Computed values

## YLuGe2O7 (space group C2)
r2SCAN meta-GGA results
average distance between Lu and its 6 nearest neighbours: 2.216 angstrom
average distance between Y and its 6 nearest neighbours: 2.288 angstrom

## Lu2Ge2O7 (space group C2/m)
r2SCAN meta-GGA results
average distance between Lu and its 6 nearest neighbours: 2.227 angstrom

## M'-LuTaO4 (space group P2/c)
r2SCAN meta-GGA results
average distance between Lu and its 6 nearest neighbours: 2.278 angstrom

## YLuGa2Te6 (space group Cm)
r²SCAN+D3(BJ) results
average distance between Lu and its 6 nearest neighbours: 3.010 angstrom
average distance between Y and its 6 nearest neighbours: 3.058 angstrom

## ordered LaLuP0.5Sb0.5Bi (space group P2/m)
r2SCAN meta-GGA results
average distance between Lu and its 6 nearest neighbours: 3.133 angstrom

## LaLuO3 (space group Pmn21)
r2SCAN meta-GGA results
average distance between Lu and its 6 nearest neighbours: 2.326 angstrom